{"formula": "La2MgIr5B2", "sg": "P4/mbm, tetragonal", "xc": "r2SCAN", "electrons per atom (filled shells, B 2p)": 2.5, "band centre from the Fermi level (filled shells, B 2p) [eV]": -4.74}
{"formula": "EuCuSeF", "sg": "P4/nmm, tetragonal", "xc": "r2SCAN", "electrons per atom (filled shells, Eu 5d)": 0.9, "band centre from the valence band top (filled shells, Eu 5d) [eV]": -5.68, "electrons per atom (filled shells, Eu 4f)": 7.0, "band centre from the valence band top (filled shells, Eu 4f) [eV]": -0.13, "electrons per atom (filled shells, Cu 3d)": 9.8, "band centre from the valence band top (filled shells, Cu 3d) [eV]": -3.36}
{"formula": "C15H12S4", "sg": "P2_12_12, orthorhombic", "xc": "r2SCAN+rVV10", "electrons per atom (filled shells, C 2p)": 3.1, "electrons per atom (filled shells, H 1s)": 0.7, "band centre from the valence band top (filled shells, H 1s) [eV]": -6.05, "electrons per atom (filled shells, S 3p)": 4.1, "band centre from the valence band top (filled shells, S 3p) [eV]": -2.66}
{"formula": "V2O3(SeO3)2", "sg": "P2_1/c, monoclinic", "xc": "r2SCAN", "electrons per atom (filled shells, V 3d)": 2.9, "band centre from the valence band top (filled shells, V 3d) [eV]": -3.27, "electrons per atom (filled shells, Se 4p)": 2.0, "band centre from the valence band top (filled shells, Se 4p) [eV]": -4.69, "electrons per atom (filled shells, O 2p)": 4.7, "band centre from the valence band top (filled shells, O 2p) [eV]": -2.57}
{"formula": "C14H18Cl4MoN2", "sg": "C2/m, monoclinic", "xc": "r2SCAN+rVV10", "electrons per atom (filled shells, C 2p)": 2.9, "band centre from the valence band top (filled shells, C 2p) [eV]": -5.11, "electrons per atom (filled shells, Cl 3p)": 5.4, "band centre from the valence band top (filled shells, Cl 3p) [eV]": -2.66}
{"formula": "MgRuB", "sg": "Cmcm, orthorhombic", "xc": "r2SCAN", "electrons per atom (filled shells, Ru 4d)": 7.5, "band centre from the Fermi level (filled shells, Ru 4d) [eV]": -3.27, "electrons per atom (filled shells, B 2p)": 2.6, "band centre from the Fermi level (filled shells, B 2p) [eV]": -4.49}
{"formula": "Y3PtAl3", "sg": "C2/m, monoclinic", "xc": "r2SCAN", "electrons per atom (filled shells, Y 4d)": 1.9, "band centre from the Fermi level (filled shells, Y 4d) [eV]": -1.73, "electrons per atom (filled shells, Pt 5d)": 9.0, "band centre from the Fermi level (filled shells, Pt 5d) [eV]": -3.75, "electrons per atom (filled shells, Al 3p)": 2.4, "band centre from the Fermi level (filled shells, Al 3p) [eV]": -2.02}
{"formula": "Sr2Pt4CuSn3", "sg": "P-4m2, tetragonal", "xc": "r2SCAN", "electrons per atom (filled shells, Pt 5d)": 9.2, "band centre from the Fermi level (filled shells, Pt 5d) [eV]": -3.31, "electrons per atom (filled shells, Cu 3d)": 9.8, "band centre from the Fermi level (filled shells, Cu 3d) [eV]": -2.28, "electrons per atom (filled shells, Sn 5s)": 1.5, "band centre from the Fermi level (filled shells, Sn 5s) [eV]": -7.87}
{"formula": "GaC3NH12", "sg": "R3m, rhombohedral", "xc": "r2SCAN+rVV10", "electrons per atom (filled shells, Ga 4p)": 1.8, "band centre from the valence band top (filled shells, Ga 4p) [eV]": -0.29, "electrons per atom (filled shells, C 2p)": 3.1, "band centre from the valence band top (filled shells, C 2p) [eV]": -4.18}
{"formula": "Hf2AsS2", "sg": "R-3m, rhombohedral", "xc": "r2SCAN+rVV10", "electrons per atom (filled shells, Hf 5d)": 2.8, "electrons per atom (filled shells, As 4s)": 1.5, "band centre from the Fermi level (filled shells, As 4s) [eV]": -12.44, "electrons per atom (filled shells, As 4p)": 3.9, "band centre from the Fermi level (filled shells, As 4p) [eV]": -4.44, "electrons per atom (filled shells, S 3p)": 4.5}
{"formula": "Y3NiAl2", "sg": "Pnma, orthorhombic", "xc": "r2SCAN", "electrons per atom (filled shells, Y 4d)": 2.0, "band centre from the Fermi level (filled shells, Y 4d) [eV]": -1.62, "electrons per atom (filled shells, Ni 3d)": 8.8, "band centre from the Fermi level (filled shells, Ni 3d) [eV]": -1.96, "electrons per atom (filled shells, Al 3p)": 2.5, "band centre from the Fermi level (filled shells, Al 3p) [eV]": -1.68}
{"formula": "FrLaS2", "sg": "R-3m", "xc": "r2SCAN+rVV10", "electrons per atom (filled shells, La 5d)": 1.7, "electrons per atom (filled shells, La 4f)": 0.2, "band centre from the valence band top (filled shells, La 4f) [eV]": -0.49, "electrons per atom (filled shells, S 3p)": 4.9, "band centre from the valence band top (filled shells, S 3p) [eV]": -0.90}